DFT results

According to GGA-PBEsol, the Mn-Pt compound MnPt₂ (Immm) (remark: not the ground state) has a K_0 of 211 GPa.

According to HISS, Li3SbSe2Te2 (Cmm2) has a K_0 of 7 GPa.

At the HSE level, the Ta-Ni compound TaNi (Cmcm) shows a K_0 of 232 GPa.

According to GGA-PBEsol, Ga₂In₄P₃As₃ (Pmm2) has a K_0 of 65 GPa.